First-principles data

TASK run on H interstitial defect near the Al2O3–In0.5Ga0.5As(110) interface, 0.1 Å into the amorphous Al2O3 from interface 2, the lower (110) face of In0.5Ga0.5As against Al2O3, bonded to 1 As at charge +1, bonded to 1 As at charge -1 (remark: one site in one model; not converged with the cell's size; the same calculation in HSE06 missed its lab check) finished: defect transition level (+1/-1) above E_V of In0.5Ga0.5As = 0.54 eV
HISS run on As-vacancy defect near the interface of pseudomorphically strained In0.5Al0.5As on In0.5Ga0.5As(001), 8.1 Å into In0.5Al0.5As from interface 2, local environment 2 Al + 2 In (remark: one site in one model; one charge is only metastable; the defect moves or rebonds away from this site; includes a wider rearrangement of the stack; not converged with the cell's size; the same calculation in HSE06 missed its lab check) finished: defect transition level (-2/-3) above E_V of In0.5Ga0.5As = 1.28 eV
r2SCAN run on an In vacancy near the interface of pseudomorphic In0.5Ga0.5As on InP(001), 3.7 Å into the InP from interface 1, at a site bonded to 4 P (remark: one site in one model; one charge is only metastable; the defect moves or rebonds away from this site; not converged with the cell's size; the same calculation in HSE06 missed its lab check) finished: defect transition level (0/-1) above E_V of In0.5Ga0.5As = 0.49 eV